{"compound": "Ga3AlN4", "space_group": "Pm", "system": "Pm order with 33% unlike pairs", "method": "LDA", "remark": "doubtful: it includes the strain energy of another functional's geometry", "ΔE relative to the Pm ordered structure (38% unlike pairs) [meV/atom]": 0.205}